We ran HSE06+D3 on Bi2Si3O9 (P63/m) and found that its formation energy is -2.36 eV/atom.

We ran time-dependent r2SCAN on orthorhombic Li2Si2O5 (LS2) (#37) and found that its main peak of electron energy loss by TDDFT is 23.5 eV.

When rhombohedral Pd3Te4 (#166) is calculated with optB86b-vdW, the formation energy is -0.31 eV/atom.

When monoclinic AsP3Si2Zn2 (#5) is calculated with a photodiode's simulation (drift-diffusion, with HSE06's gap and carriers and r2SCAN+rVV10's spectrum) (remark: for evenly absorbed light, since the calculation absorbs none), the photodiode bandwidth is 78.03 GHz and the saturation current density is 38035.3 A/cm².

When monoclinic Al3Ba3N5 (#15) is calculated with r²SCAN, the volume is 16.9 Å³/atom.

We ran AMSET without the carriers' screening of phonons (r2SCAN's bands fitted to HSE06's, with spin-orbit coupling) on BiCdO3 (R3) and found that its share of polar phonons in the pure crystal's scattering of electrons at 900 K is 97 %, its ratio of the best axis's peak power factor with electrons at 900 K by AMSET to the worst axis's at that doping is 1.6, its peak power factor with electrons at 900 K by AMSET along the best axis is 5.4 μW/(cm K²), its conductivity with 10¹⁹ electrons per cm³ at 900 K by AMSET is 3 S/cm and its mobility with 10¹⁹ electrons per cm³ at 900 K by AMSET is 2 cm²/(V s).

We ran r²SCAN on the (201) face of orthorhombic Ho2S (#62) and found that its work function is 3.33 eV.

We ran r²SCAN on MnIrO4 (Cmmm) (temperature: 300) and found that its share of the heat-carrying phonons' scattering that is by four-phonon collisions at 300 K by the Boltzmann equation in r2SCAN is 3.1 % and its free path beyond which half of the heat is carried at 300 K by the Boltzmann equation in r2SCAN is 65.8 nm.

When orthorhombic Fe4Mn (#69) is calculated with r²SCAN, the formation energy is 0.09 eV/atom.

When cubic Mg3NiO4 (#221) (temperature: 300, mass of: Ni, mass: 24.3) is calculated with Boltzmann equation in the hybrid HSE06, with Ni's mass set to 24.3 (remark: without scattering by spins), the mean lattice thermal conductivity at 300 K by the Boltzmann equation in HSE06, with one element's mass changed is 58.02 W/(m K), the lattice thermal conductivity in its best direction at 300 K by the Boltzmann equation in HSE06, with one element's mass changed is 58.02 W/(m K), the lattice thermal conductivity in its worst direction at 300 K by the Boltzmann equation in HSE06, with one element's mass changed is 58.02 W/(m K), the ratio of the best direction's lattice thermal conductivity to the worst's at 300 K by the Boltzmann equation in HSE06, with one element's mass changed is 1.00, the mean lattice thermal conductivity with one isotope of each element at 300 K by the Boltzmann equation in HSE06, with one element's mass changed is 63.58 W/(m K) and the lattice thermal conductivity along a at 300 K by the Boltzmann equation in HSE06, with one element's mass changed is 58.02 W/(m K).

We ran r2SCAN+U+rVV10 on α-MnMoO4 (C2/m) and found that its net magnetic moment is 0.00 μB/atom.

When LiNbO3-type LiO3U is calculated with r2SCAN+U, the shear modulus is 60 GPa and the Young's modulus is 147 GPa.